crystal & space group & case & functional & remark & result \\
\hline
Ni$_{4}$AgIn & F$\bar{4}$3m & - & HISS & not the ground state; doubtful & DOS within ~0.4 eV of E$_{F}$ 0.561 states/eV per atom \\
ordered In$_{0.5}$Al$_{0.5}$S & Ima2 & (010) surface, 4.5 Å thick & mBEEF & - & electron affinity 3.39 eV \\
Ta$_{8}$Cr & I4/mmm & - & MACE-MPA-0 (machine-learned potential) & - & lowest zone-center optical phonon frequency (negative if imaginary) 71.18 cm-1 \\
LaCuS$_{2}$ & P3m1 & (11$\bar{2}$0) surface, 12.1 Å thick & TASK & - & electron affinity 1.53 eV \\
A15 trimolybdenum silicide & Pm$\bar{3}$n & - & DFT (PBEsol) & - & DOS within ~0.4 eV of E$_{F}$ 0.449 states/eV per atom \\
Cd$_{5}$B$_{3}$O$_{9}$Cl & Cm & - & GW (G₀W₀@r2SCAN) & - & calculated widest band gap in the vicinity of the Fermi level 3.545 eV; calculated E$_{gap}$ (HOMO-LUMO) 3.545 eV \\
Ru$_{2}$CoAl$_{2}$ & I4/mmm & - & DFT (PBEsol) & - & DOS within ~0.2 eV of E$_{F}$ 0.830 states/eV per atom; spin polarization around the Fermi energy -25.99 %; largest atomic spin magnetic moment 1.917 μB \\
V$_{3}$CrSnTe$_{8}$ & R3m & neutral vacant tellurium site (Va$_{\mathrm{Te}}$) (next to 1 Cr, 1 Sn and 2 V), 26-atom host supercell & DFT (PBEsol) & - & DOS within ~0.4 eV of E$_{F}$ 0.539 states/eV per atom; spin polarization around the Fermi energy 53.46 %; net spin magnetization integrated over the cell 16.73 μB; largest atomic spin magnetic moment 3.189 μB \\
stannite Cu2CdSnSe4 & I-42m & O substituting for Se, 1 in 16 & DFT-LDA & doubtful: it includes the strain energy of another functional's geometry & substitution energy E$_{sub}$ -0.69 eV \\
Sc$_{2}$Au$_{3}$Ag & P4mm & (110) surface, 9.9 Å thick & DFT (r2SCAN) & - & surface energy 1.19 J/m^2 \\
ZrTiMoCu & F$\bar{4}$3m & tantalum atom occupying a titanium lattice site (Ta$_{\mathrm{Ti}}$), substitution level 1/8 & hybrid DFT (HSE06) & - & substitution energy E$_{sub}$ 0.19 eV \\
RbAgF$_{2}$ & R$\bar{3}$m & - & PBEsol+D3 & - & electron effective mass 0.95 m_e \\
Zn$_{2}$ZrF$_{8}$ & C2/m & (110) surface, 11.2 Å thick & DFT (r2SCAN) & - & surface energy 0.86 J/m^2 \\
TaNb$_{2}$Ge$_{6}$ & C222 & - & MACE-MPA-0 (machine-learned potential) & - & E$_{f}$ -0.32 eV/atom \\
Ge3Si & Pmc21 & (010) surface, 6.9 Å film, hydrogen-capped & HSE12 & - & calculated band gap E$_{g}$ 1.96 eV \\
YPtAg & Cmcm & (010) surface, 14.3 Å thick & DFT (r2SCAN) & - & calculated band gap E$_{g}$ 0.00 eV \\
Zr$_{2}$CoNiSb$_{2}$ & I$\bar{4}$2d & (110) surface, 8.5 Å thick & hybrid DFT (HSE06) & doubtful: it includes the strain energy of another functional's geometry & surface energy 1.47 J/m^2 \\
5H-CaAlSi & - & arsenic atom occupying a silicon lattice site (As$_{\mathrm{Si}}$) (site 3 of 3), substitution level 1/20 & MACE-MPA-0 (machine-learned potential) & - & substitution energy E$_{sub}$ -0.42 eV \\
Hf$_{6}$CoP$_{2}$ & P31m & - & PBEsol+DMFT & - & max. long-lived d moment (PM state) 0.075 μB; maximum instantaneous local moment of a d shell 1.424 μB \\
Ti4In2C & I41/amd & Zr substituting for Ti (13-fold site), 1 in 16 & HSEsol & - & DOS within ~0.4 eV of E$_{F}$ 0.559 states/eV per atom \\
Co$_{4}$Se$_{4}$Br$_{3}$Cl & P1 & - & rVV10 & doubtful: it relaxed to a cell whose proportions differ from the given one's by over 8% & electron effective mass 0.52 m_e \\
Ti$_{3}$V$_{2}$CrC$_{6}$ & C2/m & - & PBEsol+DMFT & - & max. long-lived d moment (PM state) 0.506 μB; maximum instantaneous local moment of a d shell 1.943 μB \\
ZnGaAlS$_{4}$ & I$\bar{4}$ & gold atom occupying a zinc lattice site (Au$_{\mathrm{Zn}}$), substitution level 1/5 & DFT (r2SCAN) & - & net spin magnetization integrated over the cell 1 μB; largest atomic spin magnetic moment 0.272 μB \\
LaYAl2O6 & Imm2 & - & DFT (PBEsol) & - & atomic volume 10.5 A^3/atom \\
SrInB2O6 & R-3 & Al substituting for B, 1 in 8 & hybrid DFT (HSE06) & - & DOS within ~0.4 eV of E$_{F}$ 0.310 states/eV per atom \\
ordered Zn$_{0.5}$Hg$_{0.5}$S & Pmc2$_{1}$ & - & DFT (r2SCAN) & - & electron effective mass 0.11 m_e \\
Ba$_{2}$CuZn & Amm2 & (010) surface, 14.0 Å thick & hybrid DFT (HSE06) & - & calculated band gap E$_{g}$ 0.00 eV \\
Sc$_{3}$PTe & P2$_{1}$/m & - & PET-MAD-S 1.6 (machine-learned potential) & - & polycrystalline shear modulus in the Voigt-Reuss-Hill approximation 43.84 GPa; VRH Young's modulus 111.1 GPa; Poisson's ratio (Hill) 0.267; longitudinal wave velocity of the polycrystalline aggregate 5.542 km s⁻¹; polycrystalline transverse sound velocity 3.124 km s⁻¹; Debye characteristic temperature from elastic data 371.0 K \\
RbIrTe2 & R-3m & - & PET-OMAD-S (machine-learned potential) & - & compression modulus 48 GPa \\
ZrNiCuSi$_{2}$ & I$\bar{4}$m2 & - & DFT (PBEsol) & without LO-TO splitting & highest phonon wavenumber at q = 0 (without LO–TO splitting) 514 cm-1 \\
ω-elemental tantalum & - & - & DFT (PBEsol) & - & DOS within ~0.4 eV of E$_{F}$ 1.000 states/eV per atom \\
V$_{2}$FeS$_{4}$ & Pm & - & PET-OMat-S (machine-learned potential) & - & polycrystalline transverse sound velocity 3.076 km s⁻¹; Debye characteristic temperature from elastic data 400.3 K \\